compound	symmetry	case	method	remark	result
cubic diamond (C)	-	O-vacancy complex, q = +1, S = 1/2, approximate Cs symmetry	PBEsol on HSE06 geometries	may be spin-contaminated	total spin population on the C atoms 0.99 electrons; total spin population on the O atoms 0.01 electrons
CdSe	#186	wurtzite phase, under uniaxial tensile stress in the [10-10] direction	DFT-r2SCAN	-	lateral strain in the [-12-10] direction at 15% elongation -5.0 %; lateral strain in the [-12-10] direction at 17.5% elongation -5.4 %; lateral strain in the [-12-10] direction at 19.3% elongation -5.4 %; lateral strain in the [-12-10] direction at 20% elongation -5.4 %; lateral strain in the [-12-10] direction at 20.6% elongation -5.4 %; lateral strain in the [-12-10] direction at 21.2% elongation -5.2 %
m-HfO2	-	N on the O site adjacent to Sn on the Hf site, lowest-energy configuration for each charge state	DD-r2SCAN	not checked against measurements	relaxation volume at charge +1, Fermi level at the top of the valence band 2.2 Å^3; relaxation volume of the defect with charge +1, electron chemical potential at the CBM 3.4 Å^3; sensitivity of the defect formation energy to biaxial tensile strain in the (001) plane, charge state +1, electron chemical potential at the VBM 18 meV/%; dE^f/dε under [100] uniaxial tension, charge state +1, EF = EV 7 meV/%
amorphous In-Ga-O with In:Ga = 1:5	-	Ga atom (bonded to 4 O at 1.82 to 1.89 Å) (the 3rd highest in coupling of 5 such), pristine, quenched model 6	LAK on r2SCAN geometries	such values missed their lab check; a learned potential made the glass	⁷¹Ga C_Q -13.0 MHz
SiC	#216	cleavage along the (100) plane, cleaved between atomic layers 1.09 Å apart, one surface Si-terminated and the other C-terminated	DFT-r2SCAN	may depend on the slab's thickness	rigid separation energy in the large-separation limit 10.685 J/m^2
amorphous In-Zn-O with In:Zn = 2:1	-	O atom (neighbours In at 2.07 Å (which has 5 O), In at 2.08 Å (6 O), In at 2.14 Å (6 O), Zn at 2.20 Å (5 O)), defect-free, melt-quenched sample 8, broadened by 1 eV, energy scale aligned to the experimental peak of ZnO	LAK with a full core hole on r2SCAN geometries	such values missed their lab check; a learned potential made the glass	leading-edge position of the O K-edge XAS at σ_abs = 0.25 Mb 531.62 eV; O K-edge XAS centroid (528–548 eV) 538.44 eV; O K-edge XAS peak position (1st of 3 peaks) 533.0 eV; O K-edge photoabsorption peak location (no. 2 of 3) 537.2 eV; O K-edge absorption peak energy (3rd of 3 peaks) 539.4 eV
reaction Mo(NH3)Cp2* → Mo(NH3)(Cp)* + (Cp)* on Mo/N-terminated β-Mo2N(001)	-	-	harmonic transition-state theory on r2SCAN+rVV10//rev-vdW-DF2	the same calculation in rev-vdW-DF2 missed its lab check on barriers; an adsorbate's ring lies on the surface, and has nearly left its metal; the barrier may be far too high, as the path may not begin at the reactant's lowest pose; no saddle was found on the path	base-10 logarithm of the forward reaction rate constant in s⁻¹ at 200 °C 6.8; base-10 logarithm of the forward reaction rate constant in s⁻¹ at 300 °C 8.2; base-10 logarithm of the forward reaction rate constant in s⁻¹ at 400 °C 9.2
interstitial Cl in amorphous In-Ga-Zn oxide (In:Ga:Zn = 5:1:3)	-	mean over sites	DFT-r2SCAN	a learned potential made the glass; not checked against measurements; a lower hop is often missed; one hop doesn't show how mobile it is	lowest single-hop migration barrier of Cl, charge -1 1.50 eV
Zn-substituted SiGe (F-43m, 3.12% Zn occupancy on the Ge site, 7.3×10²⁰ cm⁻³)	-	long-range-ordered alloy, regularly spaced neutral dopants, constrained to the pristine r2SCAN cell, no SO coupling	TASK on r2SCAN geometries	not checked against measurements	dopant scattering strength for holes 0.34 eV from the band edge at scattering vector 0.57 Å⁻¹, as rms matrix element times cell volume 160 eV Å³
rhombohedral Bi2Se3	-	As on the Se site, Wyckoff 6c, CN = 3 (Bi), d_avg = 2.85 Å	DFT-HSE06	spin-orbit coupling matters here, and is left out; a charge may not be stable; an unsure finite-size correction; this method missed its lab check	(5+/-) thermodynamic transition level above the valence band edge 0.25 eV; (5+/-) thermodynamic transition level below the conduction band edge 0.59 eV
beta-Si3N4	-	C on the Si site adjacent to Ti on the Si site, lowest-energy configuration for each charge state	DD-r2SCAN	not checked against measurements	lowest principal elastic dipole moment at charge 0 (positive sign: defect expands the lattice) -14.2 eV; second-largest principal component of the elastic dipole tensor for charge state 0 (positive if the defect expands the lattice) -5.4 eV; largest principal value of the elastic dipole tensor in charge state 0 (positive for lattice expansion) -2.5 eV
protolytic cleavage of a ligand from VCl4 by HN(CH3)2 yielding V(N(CH3)2)Cl3 and HCl in the gas phase	-	-	transition-state theory with Eckart tunneling on ωB97M-V//ωB97X-D3(BJ)	this method missed its lab check on rates	log10 of the per-collision reaction probability at 100 °C in the high-pressure limit -8.2; log10 of the per-collision reaction probability at 200 °C in the high-pressure limit -7.5; log10 of the per-collision reaction probability at 300 °C in the high-pressure limit -7.0; log10 of the per-collision reaction probability at 400 °C in the high-pressure limit -6.6
a-InGaZnO4 terminated by OH at an areal density of 6.9 nm⁻²	-	band of the bend of OH bonded to two Zn (mixed with the bend of OH bonded to Ga; the higher in wavenumber of 2 such; one mode per cell) at the reacting site before the step O-H* + O-SiH2(NHtBu)* → (O)2SiH2* + tBuNH2 (earlier: SiH2(NHtBu)2 binds at O-H and loses NHtBu as tBuNH2), A_cell = 1.2 nm²	rev-vdW-DF2	not checked against measurements; one small patch, and a learned potential made the glass	infrared intensity I⊥ (per cell, field perpendicular to the surface plane) 1.3 km/mol
wurtzite GaN	-	B on the Ga site adjacent to In on the Ga site, charge 0, C1 symmetry, local vibrational mode: the 3rd highest of 7 found about its light atoms	RPBE at r2SCAN's lattice	the defect has a further local mode, which wasn't calculated; may lie within the host's longitudinal optical band	harm. freq. 751 cm⁻¹
wurtzite CdSe (P63mc) with an Al-for-Cd substitution level of 1.39%, 2.4×10²⁰ per cm³	-	ordered neutral dopants, r2SCAN+rVV10 lattice parameters of the pristine host, spin-orbit coupling neglected	LAK on r2SCAN geometries	the same calculation in HSE06 missed its lab check	calculated bandgap shift upon doping, measured between the host-like band edges -0.007 eV
V_O–Al complex (2 Al in place of 2 Hf adjacent to the vacancy) near the HfO2/In2O3 interface (both amorphous)	-	2.0 Å into the a-HfO2 from interface 1	HISS	one site in one model; a metastable level in HSE06; a nearby site is lower; a lower state of another sort isn't counted; includes a wider rearrangement of the stack; the same calculation in HSE06 missed its lab check	+1/0 trap level above the valence band edge of amorphous In2O3 1.89 eV
La2O3(0001) (hexagonal), starting from the bare surface, with 7.5 O per square nanometre exchanged for 2 Cl apiece	-	A = 1.20 nm² per surface cell	rev-vdW-DF2//r2SCAN+rVV10	a rebuilt layer, which a real surface needn't reach	ΔE_vac vs. the unmodified surface (referenced to the potential deep in the slab) 1.54 eV
gas-phase oxygen transfer WCp2 + N2O → WOCp2 + N2	-	-	r2SCAN-D4//ωB97X-D3(BJ)	the same calculation in ωB97M-V missed its lab check on activation energies; strong spin-orbit coupling is left out; a far lower saddle may exist	enthalpy of activation at 298 K (triplet pathway, from separated reactants) 45.4 kJ/mol
regular Zn atom (as a self-trapping site) near the interface of amorphous HfO2 on amorphous InGaZn4O7	-	6.8 Å into the amorphous InGaZn4O7 from interface 1, at a site bonded to 4 O, Fermi level at the VBM of amorphous InGaZn4O7	DFT-HSE06	one site in one model; not checked against measurements	formation energy referenced to the neutral as-built site, charge state 0 0.00 eV
Si(111) with one F bonded to every outermost Si atom	-	etch step (*Si)3Si• + PF5(g) → (*Si)3SiF + PF4(g) (the dangling bond taking F from PF5), A = 1.15 nm² per surface cell	HSE06-D3(BJ)//r2SCAN+rVV10	not checked against measurements; a structure isn't fully relaxed	adsorption energy E_ads prior to reaction, with negative values for exothermic adsorption -0.24 eV; E_rxn, isolated reactants to isolated products -0.05 eV; energy of the adsorbed product state with respect to the separated reactants -0.23 eV
SiH3SiHSiH3 adsorbed on Co/Si-terminated CoSi(100) precovered with 13.7 Si per nm²	-	1.17 nm² cell	optB88-vdW//rev-vdW-DF2	the same calculation in rev-vdW-DF2 missed its lab check on clean surfaces	formation energy referenced to gas-phase SiH4 and H2 -1.08 eV; ΔΔE_ads vs. clean surface (positive = weaker binding) 1.98 eV
Hf0.5Zr0.5O2 (polar orthorhombic, No. 29) doped with La and Ta on 6.25% and 6.25% of the cation sites respectively	-	in-plane cell vectors of the polar phase's (001) plane scaled by 0% biaxial strain, own orientation of lowest energy, one special quasi-random Hf14Zr14La2Ta2O64 cell	r2SCAN+rVV10	-	effective coordination number of Ta 6.5; average length of bonds to Ta 2.045 Å; effective coordination number of O 3.3; average length of bonds to O 2.137 Å
alpha-quartz SiO2	#154	Ge on the Si site adjacent to K at an interstitial site, charge 0, spin 1/2, about C1 symmetry, nucleus: O with 1 Si at 1.59 Å, 1 Ge at 1.90 Å and 1 K at 2.56 Å, 1.9 Å from the atom with the most spin	r2SCAN on HSE06 geometries	this charge is never the stable one; in a test radical the isotropic part was over 25% off the all-electron value	a_iso(¹⁷O) -156 MHz; ¹⁷O anisotropic hfi parameter (A∥ − a)/2 -26.5 MHz
adsorbed CF4 on bare Pt(111)	-	not dissociated, surface concentration 0.94E14 cm-2	r2SCAN+rVV10	this method missed its lab check	adsorption energy (negative if bound) -0.27 eV